DFT results

Al2Y (Fd-3m), interstitial N next to a vacancy of Y; RPBE (remark: not checked against measurements); relative formation energy of N (most stable site = 0) under extreme Al-rich conditions, at which a native defect forms at no energy cost: 0.51 eV; relative formation energy of N (most stable site = 0) under extreme Y-rich conditions, at which a native defect forms at no energy cost: 2.84 eV; relative formation energy of N (most stable site = 0) at chemical potentials midway between the two limits: 1.67 eV